| compound | symmetry | system | functional | remark | result | observed |
|---|---|---|---|---|---|---|
| TaF5 | I4/m | - | r2SCAN+rVV10 | - | density 5.80 g/cm³; cohesive energy (E<sub>coh</sub>) 5.55 eV per atom | TaF5 (monoclinic, C2/m): density = 5 g/cm³ (298 K) |
| AuClTe | P-3, #147 | - | r2SCAN+D4 | - | cell volume per atom 29.5 Å^3/atom | - |
| Ag<sub>2</sub>Cs<sub>2</sub>F<sub>9</sub> | P422, #89 | - | r²SCAN | - | site magnetic moment (max.) 0.40 Bohr magnetons; magnetic polarization J 0.00 T; magnetic energy difference ΔE = E<sub>other</sub> − E<sub>FM</sub> (lowest-energy other order) -2 meV per magnetic atom | - |
| LiRh<sub>2</sub>V | Fm-3m, #225 | - | r²SCAN | - | magnetic moment 0.00 Bohr magnetons per atom | - |
| B<sub>3</sub>BrNa<sub>3</sub>O | I4/mmm, #139 | - | HSE | - | computed energy gap 1.62 eV | - |
| BaCe<sub>2</sub>O<sub>6</sub>Th | P-3m1, #164 | - | r2SCAN+U | the magnetic order is undecided | magnetic moment 0.20 Bohr magnetons per atom | - |
| GdGaF6 | R-3 | - | r²SCAN | the magnetic order is undecided | magnetic moment 0.88 Bohr magnetons per atom | - |
| RhRuZr<sub>4</sub> | I422, #97 | - | r²SCAN | - | density 7.81 g/cm³; energy above the convex hull of competing phases 46 meV atom⁻¹; cohesive energy (E<sub>coh</sub>) 6.24 eV per atom; DOS at E<sub>F</sub> 0.89 per eV per atom | - |
| Ca<sub>2</sub>GdO<sub>6</sub>Ru | C2/m, #12 | - | a test of r2SCAN's magnetic order (no splitting calculated) | - | mean altermagnetic spin-splitting energy calculated with the HSE06 hybrid functional 0.000 eV | - |
| CuSO4 | Cmcm | - | r²SCAN | - | density 3.99 g/cm³; energy above the convex hull of competing phases 17 meV atom⁻¹; cohesive energy (E<sub>coh</sub>) 4.24 eV per atom | CuSO4 (Pnma): cohesive energy = 2385.2 kJ/mol (standard enthalpy of atomisation at 298 K); CuSO4 (chalcocyanite, Pnma): density = 3.902 g/cm³ (synthetic, from X-ray cell) |
| Ba<sub>2</sub>O<sub>4</sub>Ti | Cmcm, #63 | - | r²SCAN | - | ΔH<sub>f</sub> -3.27 eV per atom | Ba2O4Ti (P21/c): formation enthalpy = -538 kcal/mol, or -3.333 eV/atom (298 K) |
| Fe<sub>11</sub>Si<sub>5</sub> | Pm-3m, #221 | - | r²SCAN | - | computed energy gap 0.00 eV | - |
| Co3Si | P63/mmc | - | GGA-PBE | - | computed energy gap 0.00 eV | Co3Si (phase not stated): band gap = 0 eV (metallic, no gap) |
| Nb3CN2 | P63/mcm | compare: mixture | RPBE against the same mixture | - | ΔE<sub>RPBE</sub> vs. competing-phase mixture 48 meV atom⁻¹ | - |
| C<sub>2</sub>N<sub>4</sub>S<sub>2</sub> | C2/m, #12 | - | rev-vdW-DF2 | - | ΔH<sub>f</sub> 0.34 eV per atom | - |
| K3AlH6 | P21/c | - | r²SCAN | - | density 1.65 g/cm³; energy above the convex hull of competing phases 11 meV atom⁻¹; cohesive energy (E<sub>coh</sub>) 2.32 eV per atom | - |
| zavaritskite (BiFO) | - | - | HSE | - | computed lowest direct bandgap 4.51 eV; computed SOC-corrected band gap 4.04 eV | band gap = 3.4 eV |
| Cu<sub>3</sub>O<sub>4</sub> | Fm-3m, #225 | - | r²SCAN | - | density 4.83 g/cm³; energy above the convex hull of competing phases 179 meV atom⁻¹; cohesive energy (E<sub>coh</sub>) 3.78 eV per atom; DOS at E<sub>F</sub> 0.30 per eV per atom | - |
| C<sub>2</sub>H<sub>2</sub>N<sub>2</sub>Se | Cmcm, #63 | - | r2SCAN+D4 | - | cell volume per atom 13.2 Å^3/atom | - |
| AsClHg<sub>3</sub>O<sub>4</sub> | P2<sub>1</sub>3, #198 | - | r²SCAN | - | ΔH<sub>f</sub> -0.87 eV per atom | - |
| Rb<sub>2</sub>S<sub>6</sub>Sb<sub>2</sub>Ti | P-3, #147 | - | evGW0 from PBE | - | lowest direct quasiparticle bandgap at the evGW₀ level 2.38 eV | - |
| F<sub>7</sub>RbSb<sub>2</sub> | C2/m, #12 | - | r²SCAN | - | density 4.34 g/cm³; cohesive energy (E<sub>coh</sub>) 3.80 eV per atom | F7RbSb2 (monoclinic, P21/c): density = 4.328 g/cm³ |
| Br<sub>3</sub>CsEu | Pnma, #62 | - | r2SCAN+rVV10 | - | ΔH<sub>f</sub> -2.23 eV per atom | - |
| I<sub>2</sub>Sr | I4/m, #87 | - | HSE | - | computed lowest direct bandgap 5.20 eV | - |
| MoO<sub>4</sub>Sm | C2/c, #15 | - | r2SCAN+U | - | cell volume per atom 12.4 Å^3/atom | - |
| NbO<sub>7</sub>P<sub>2</sub> | P2<sub>1</sub>, #4 | - | r²SCAN | - | ΔH<sub>f</sub> -2.49 eV per atom | - |
| BaBiFrO<sub>4</sub> | I4mm, #107 | - | r²SCAN | - | ΔH<sub>f</sub> -1.73 eV per atom | - |
| B<sub>2</sub>Fe<sub>4</sub>MnP | I4/mcm, #140 | - | r²SCAN | - | ΔH<sub>f</sub> -0.32 eV per atom | - |
| alpha-NaFeO2-type HfN<sub>2</sub>Sr | R-3m, #166 | - | HSE | - | magnetic moment 0.00 Bohr magnetons per atom | - |
| CsNO2 | Amm2 | - | r2SCAN+rVV10 | - | ΔH<sub>f</sub> -1.04 eV per atom | CsNO2 (Pm-3m): formation enthalpy = -85 kcal/mol, or -0.921 eV/atom (298 K) |
| Cd<sub>2</sub>Rh<sub>3</sub>Sr | P6/mmm, #191 | - | r²SCAN | - | density 8.72 g/cm³; cohesive energy (E<sub>coh</sub>) 3.54 eV per atom; DOS at E<sub>F</sub> 0.91 per eV per atom | - |
| Eu<sub>2</sub>F<sub>6</sub>Mg | P-3, #147 | - | r²SCAN | the magnetic order is undecided | site magnetic moment (max.) 6.78 Bohr magnetons; magnetic polarization J 1.41 T; magnetic energy difference ΔE = E<sub>other</sub> − E<sub>FM</sub> (lowest-energy other order) 0.0 meV per magnetic atom | - |